Within DFT (r2SCAN), a Zn atom (bonded to 4 O at 1.92 to 2.10 Å) in non-crystalline InGaZnO₄ (pristine, quenched model 8) (remark: such values missed their lab check; a learned potential made the glass) is found to have a ⁶⁷Zn quadrupolar coupling constant C_Q of 28.0 MHz and an asymmetry parameter of the nuclear quadrupole interaction of 0.52.